Calculated properties

reconstructed m-HfO2(001) (initially bare) with 0.9 per nm² of O→2 Br substitutions, recoil ejection of Br from the surface, kick along the outward normal to the Br atom, which has 1 Br-Hf bond to the surface and is outermost, 1.06 nm² cell at 0 K by DFT (r2SCAN) (remark: not checked against measurements) => unrelaxed removal energy of neutral Br (all atoms fixed) 5.09 eV
initially clean Cu(111) with 9.1 N atoms added per nm², recoil ejection of N from the surface, kick along the outward normal to the N atom, which has 3 N-Cu bonds to the surface and is outermost, 0.66 nm² cell at 0 K by PBEsol on r2SCAN geometries (remark: the same calculation in r2SCAN missed its lab check on differences between elements' cohesive energies) => unrelaxed removal energy of neutral N (all atoms fixed) 6.24 eV